compound & space group & experimental value & method & energy above the convex hull [meV/atom] & cohesive energy (E$_{coh}$) [eV atom⁻¹] & D$_{calc}$ [g/cm^3] \\
\hline
SrY$_2$O$_4$ & Fd$\bar{3}$m & SrY2O4 (Pnma): density = 5.28 g/cm³ (polycrystal, 298 K, 98.8% dense, geometric measurement) & r2SCAN & 26 & 6.66 & 4.68 \\